Calculated properties

Calculations on PbSn2Ba6Ge3 (space group C2, monoclinic) with vdW-DF2 (remark: doubtful: it includes the strain energy of another functional's geometry) yield an energy of mixing from Ba2SnGe and Ba2PbGe in the Amm2 structure of -0.055 meV/atom.